First-principles data

[DFT-HSE06] zincblende zinc sulfide, O substituting for S, atoms exchanged with reservoirs of the pure elements (remark: not checked against measurements): defect formation energy E^f for a mid-gap Fermi level = -0.55 eV, q minimizing the formation energy E_f(q) at E_F = E_g/2 above the VBM = 0.00 e, formation energy (charge 0, Fermi level at VBM) = -0.55 eV
[DFT-HSE06] HfZrO4 (space group P-1), Ag on Zr's site, an ordered alloy, with the pure elements as reservoirs (remark: a hybrid suits this metal reservoir poorly; not checked against measurements): defect formation energy E^f for a mid-gap Fermi level = 11.50 eV, q minimizing the formation energy E_f(q) at E_F = E_g/2 above the VBM = -2 e, formation energy (charge +1, Fermi level at VBM) = 12.21 eV, formation energy (charge -1, Fermi level at VBM) = 14.87 eV, formation energy (charge -2, Fermi level at VBM) = 16.95 eV, formation energy (charge -3, Fermi level at VBM) = 19.93 eV
[r2SCAN with HSE06 band edges] InAlP2 (space group P-4m2), Cu on Al's site, with the pure elements as reservoirs (remark: not checked against measurements): defect formation energy E^f for a mid-gap Fermi level = 2.42 eV, q minimizing the formation energy E_f(q) at E_F = E_g/2 above the VBM = -1 e
[rev-vdW-DF2 with HSE06 band edges] Zn4SeS3 (space group P-43m), Cr at an interstitial site, chemically ordered alloy, elemental reservoirs (Δμ_i = 0 for all species) (remark: a lower state may be missing; not checked against measurements): defect formation energy E^f for a mid-gap Fermi level = 2.41 eV, q minimizing the formation energy E_f(q) at E_F = E_g/2 above the VBM = 1 e
[rev-vdW-DF2 with HSE06 band edges] Mg3CdTe4 (space group P-43m), Co substituting for Mg, chemically ordered alloy, elemental reservoirs (Δμ_i = 0 for all species) (remark: not checked against measurements): defect formation energy E^f for a mid-gap Fermi level = 2.70 eV, q minimizing the formation energy E_f(q) at E_F = E_g/2 above the VBM = 0.00 e
[r2SCAN+rVV10 with HSE06 band edges] cadmium telluride, Al at an interstitial site, atoms exchanged with reservoirs of the pure elements (remark: a lower state may be missing; the guest may have taken a host atom's site; not checked against measurements): defect formation energy E^f for a mid-gap Fermi level = 1.71 eV, q minimizing the formation energy E_f(q) at E_F = E_g/2 above the VBM = 2 e